{"formula": "MgZnS2", "sg": "No. 115", "case": "(001)-plane biaxial strain: +1.5%, cell clamped out of plane", "xc": "SevenNet-l3i5 (machine-learned potential)", "softest optical mode frequency at q = 0 (negative if unstable) [cm^-1]": 104.7}
{"formula": "TiNbRu2Co2", "sg": "Imm2", "xc": "GGA-PBEsol", "softest optical mode frequency at q = 0 (negative if unstable) [cm^-1]": -106.1}
{"formula": "PbFCl-type lanthanum fluoride sulfide", "case": "biaxially strained by +0.5% in the (001) plane", "lab value": "unstrained LaSF (P4/nmm): refractive index 2.06 (at 589 nm, middle principal value)", "xc": "GGA-PBEsol", "softest optical mode frequency at q = 0 (negative if unstable) [cm^-1]": 89.62, "average high-frequency dielectric constant": 5.790, "mean long-wavelength refractive index": 2.406}
{"formula": "FePt2Co", "sg": "No. 47", "xc": "rVV10", "softest optical mode frequency at q = 0 (negative if unstable) [cm^-1]": 76.73}
{"formula": "In3BP3As", "sg": "No. 38", "xc": "BEEF-vdW", "softest optical mode frequency at q = 0 (negative if unstable) [cm^-1]": -148.2}
{"formula": "HgCdSTe", "sg": "No. 160", "case": "biaxially strained by -1% in the (0001) plane", "xc": "SG4", "softest optical mode frequency at q = 0 (negative if unstable) [cm^-1]": 22.84}
{"formula": "PuPd3C", "sg": "No. 221", "xc": "PET-OMat-S (machine-learned potential)", "softest optical mode frequency at q = 0 (negative if unstable) [cm^-1]": -72.00}
{"formula": "Mn3Zn11", "sg": "No. 71", "xc": "GGA-PBEsol", "softest optical mode frequency at q = 0 (negative if unstable) [cm^-1]": 30.57}
{"formula": "Al3S4", "sg": "No. 12", "xc": "PET-OMat-S (machine-learned potential)", "softest optical mode frequency at q = 0 (negative if unstable) [cm^-1]": 134.9}
{"formula": "Co4PtNi4", "sg": "I4/mmm", "xc": "EAM (force field)", "softest optical mode frequency at q = 0 (negative if unstable) [cm^-1]": 122.0}
{"formula": "Y2NBi", "sg": "No. 129", "xc": "PET-MAD-S 1.6 (machine-learned potential)", "softest optical mode frequency at q = 0 (negative if unstable) [cm^-1]": 50.68}
{"formula": "CaSc2Zn6", "sg": "No. 191", "xc": "MACE-MPA-0 (machine-learned potential)", "softest optical mode frequency at q = 0 (negative if unstable) [cm^-1]": 84.10}
{"formula": "Sr2Au3Ag4", "sg": "No. 69", "xc": "GGA-PBEsol", "softest optical mode frequency at q = 0 (negative if unstable) [cm^-1]": 12.53}
{"formula": "InNi2Al", "sg": "No. 123", "xc": "GGA-PBEsol", "softest optical mode frequency at q = 0 (negative if unstable) [cm^-1]": 124.0}
{"formula": "Ta2RuN3", "sg": "No. 174", "xc": "PET-OMat-S (machine-learned potential)", "softest optical mode frequency at q = 0 (negative if unstable) [cm^-1]": -127.1}
{"formula": "HgCd4Se5", "sg": "No. 82", "xc": "PET-OMAD-S (machine-learned potential)", "softest optical mode frequency at q = 0 (negative if unstable) [cm^-1]": 34.46}
{"formula": "Nb2Ti2BiSb", "sg": "I4mm", "xc": "PET-MAD-S 1.6 (machine-learned potential)", "softest optical mode frequency at q = 0 (negative if unstable) [cm^-1]": 66.90}
{"formula": "Mg6Ni2Ag", "sg": "P-3m1", "xc": "GGA-PBEsol", "softest optical mode frequency at q = 0 (negative if unstable) [cm^-1]": 48.94}
{"formula": "PbGeAs2", "sg": "No. 43", "xc": "PET-OMat-S (machine-learned potential)", "remark": "doubtful: it relaxed to a cell whose proportions differ from the given one's by over 8%", "softest optical mode frequency at q = 0 (negative if unstable) [cm^-1]": 37.42}
{"formula": "neptunium monosulfide (NpS)", "sg": "No. 225", "case": "biaxially strained by +0.8% in the (001) plane", "xc": "SevenNet-0 (machine-learned potential)", "softest optical mode frequency at q = 0 (negative if unstable) [cm^-1]": 197.2}
{"formula": "Ba4N2S", "sg": "Fd-3m", "xc": "GGA-PBEsol", "softest optical mode frequency at q = 0 (negative if unstable) [cm^-1]": 33.23}
{"formula": "TiAg2Al", "sg": "No. 225", "xc": "EAM (force field)", "softest optical mode frequency at q = 0 (negative if unstable) [cm^-1]": 115.8}
{"formula": "alpha-NbO2", "sg": "I41/a", "xc": "CAM-B3LYP", "softest optical mode frequency at q = 0 (negative if unstable) [cm^-1]": 79.65}
{"formula": "Fe2MnB2", "sg": "No. 127", "xc": "r²SCAN", "remark": "doubtful", "softest optical mode frequency at q = 0 (negative if unstable) [cm^-1]": 210.9}